Simulation summary

1. praseodymium gallium telluride (Pr$_3$GaTe$_2$) [C2/m], temperature: 300: r2SCAN+rVV10 (remark: without scattering by electrons; metallic, and in good metals electrons carry most of the heat; the lattice part leaves out scattering by electrons, so may be too high) r2SCAN Boltzmann-transport lattice thermal conductivity κ$_l$ along the best-conducting direction at 300 K 13.28 W/(m·K), Tr(κ$_L$)/3 of the isotopically pure material at 300 K (BTE, r2SCAN functional) 12.43 W/(m·K), κ$_{ph}$,a (300 K, r2SCAN BTE) 13.16 W/(m·K), lattice contribution to the thermal conductivity along b at 300 K (Boltzmann transport, r2SCAN meta-GGA) 11.15 W/(m·K), c-axis lattice thermal conductivity at 300 K from the Boltzmann transport equation with r2SCAN 12.69 W/(m·K)
2. potassium zinc oxide (K$_2$Zn$_3$O$_4$) [C2/c]: HSE n-type Fermi surface complexity factor N$_v$*K* from HSE06 1, minimum eigenvalue of the electron effective mass tensor at the HSE06 level 0.34 m_e, HSE06 electron effective mass along the heaviest direction 0.37 m_e, assured N$_v$*K* for electrons (HSE06) 0.97, assured HSE06 electron DOS effective mass 0.35 m_e, smallest vertical energy difference, up to 5 eV, between the electron band and the next band near the conduction band edge in HSE06 3.10 eV
3. lanthanum iron silicide (LaFeSi) [P4/nmm]: r²SCAN largest local moment 2.42 μ_B, J$_s$ 0.00 T, magnitude of the spin polarisation P at the Fermi energy 0.00 %, energy change from FM to the most stable non-FM ordering -154 meV per magnetic atom
4. ZnGa4As4S [R3m]: HSE hole Fermi surface complexity factor (HSE06) 1.6, HSE06 hole effective mass along the lightest direction 0.23 m_e, HSE06 hole effective mass along the heaviest direction 15.48 m_e, minimum vertical separation between the two highest valence bands near the VBM (HSE06) 0.17 eV, assured valence-band Fermi surface complexity factor N$_v$*K* from HSE06 1.6, assured hole density-of-states effective mass (HSE06) 0.46 m_e
5. yttrium hafnium nitride (Y$_4$HfN$_5$) [C2/m]: r2SCAN, with independent particles film extinction coefficient at 365 nm 0.93, optical constant n of the film at a wavelength of 365 nm 2.61
6. palladium telluride (Pd$_{13}$Te$_3$) [Fd$\bar{3}$m]: r²SCAN ω$_p$,mid/ω$_p$,max (principal values) 1, solar absorption efficiency of a flat surface 38 %, daylight transmittance at a film thickness of 10 nm 32 %, plasmonic quality factor −ε$_1$/ε$_2$ at 800 nm 0.54, reflectance R at λ = 800 nm 65 %, difference in reflectivity between polarization directions at a wavelength of 800 nm 0 points
7. silver zinc gallium telluride (AgZnGaTe$_3$) [C222$_1$], temperature: 600, bands: hse06, carriers: holes, doping: 19: derived from AMSET without the carriers' screening of phonons (r2SCAN's bands fitted to HSE06's, with spin-orbit coupling), and from the phonons' Boltzmann equation (r2SCAN+rVV10) maximum p-type thermoelectric figure of merit at 600 K (κ$_L$ scaled from 300 K) 0.61
8. YIr2Ga2 [P4/nmm], (102) surface: r²SCAN E$_{surf}$ 1.62 J m-2